With r²SCAN + T-matrix and Boltzmann transport, we obtain for C-site Co in 3C-SiC in F-43m (charge +1, Co relaxed off the site, like an interstitial beside a vacancy, no free-carrier scattering, 1e20 defects/cm³, 300 K, relaxation-time approximation) (remark: this method missed its lab check on dopants that give free carriers; the defect's scattering is probably a little low; may not be converged in the phonon mesh) a ν at 50% cumulative κ_L of 1.9 THz and a phonon mean-free-path threshold below which 50% of heat conduction occurs of 2400 nm.

With r²SCAN+rVV10, we obtain for Cd adatom on a free-standing 1T-PtSe2 monolayer containing a single top-layer Se vacancy (where it lands from above, in a periodic sheet of 47 atoms) an absolute HOMO level on the vacuum scale, atom side of -5.09 eV and a LUMO level, with the atom-side vacuum level as zero of -4.52 eV.

With r²SCAN+rVV10, we obtain for Mg/W co-substituted rutile TiO2 (1 Mg and 1 W per 8 f.u., each replacing one Ti) (lowest arrangement found, stress-free, space group P1, the ideal rutile cell's axes a ≤ b) (remark: not checked against measurements; undoped rutile TiO2 comes out much too soft; includes local shifts around the defects) a polar displacement parallel to a averaged over titanium sites of 0.014 Å, a b component of the average Ti polar displacement of 0.007 Å and an average c-axis polar displacement of titanium atoms of 0.062 Å.

Calculations on isolated Ru atom on substrate-free 1H-MoS2 single layer with a through-thickness S divacancy, one S atom missing from each face at the same lateral site (at the transition state for passing through) with r²SCAN+rVV10 yield an absolute out-of-plane displacement from the sheet mid-plane of 0.00 Å, an atoms-in-molecules (AIM) charge on Ru of -0.37 e, a local magnetic moment on the Ru atom from Hirshfeld partitioning of 0.91 μ_B, a net spin moment of 2 μ_B, a shortest Ru-Mo distance of 2.19 Å and an E_def of the sheet of 3.68 eV.

With HSE06, we obtain for Pca2_1 Hf0.5Zr0.5O2:Al with 6.25% Al on the cation sublattice and 1.56% compensating plus 1.56% uncompensated V_O on the O sublattice (stress-free, one quasi-random Hf15Zr15Al2O62 cell, single domain, axis 1 the long one and 3 along the polarization as counted from fluorite) (remark: not checked against measurements) an elastic constant C11 of 317 GPa, an elastic constant C22 of 391 GPa, an elastic constant C33 of 393 GPa, an elastic constant C23 of 130 GPa, an elastic constant C13 of 91 GPa and an elastic constant C12 of 123 GPa.

With PBEsol at r²SCAN's lattice, we obtain for Mg on Ga's site next to interstitial H in wurtzite GaN in P63mc (charge 0, Cs symmetry, local vibrational mode: the 2nd highest of 4, a bend or wag of H across its bond to N) a harmonic vibrational frequency of 988 cm⁻¹.

Calculations on an O atom (bonded to 1 In and 2 Zn; 2.69 Å from the defect) at interstitial H (charge -1; as a hydroxyl; nearest metals Zn at 2.3 Å, Zn at 2.6 Å, Zn at 2.6 Å, Zn at 2.6 Å and Zn at 2.7 Å) in In-Zn-O in the amorphous phase (In:Zn at. ratio 1:2) with HSE06 on r²SCAN geometries (remark: such values missed their lab check; a learned potential made the glass; it may ionize in a larger cell; metals trap two of the electrons, and in HSE06 such forms are almost never as stable as charge +1) yield a ¹⁷O quadrupole coupling constant (C_Q) of 3.87 MHz.

With rev-vdW-DF2, we obtain for TaBr3* on Al-terminated Al3Ta(110) (remark: this method missed its lab check on binding energies) an adsorption free energy in the harmonic approximation at 200 °C and 10 Pa of -2.74 eV, an adsorption free energy in the harmonic approximation at 300 °C and 10 Pa of -2.45 eV and an adsorption free energy in the harmonic approximation at 400 °C and 10 Pa of -2.16 eV.